{"compound": "gas-phase reaction InH2(CF3) → InH(CF3) + H", "method": "PBE0-D3(BJ)", "In-H distance to the leaving ligand in the reactant [Å]": 1.714, "total Wiberg-Mayer bond order to the leaving ligand": 0.93, "relaxed force constant of the bond that breaks [N/m]": 197, "Bader charge on the leaving ligand in the reactant [e]": -0.33, "electronic dissociation energy to unrelaxed fragments [kJ/mol]": 299}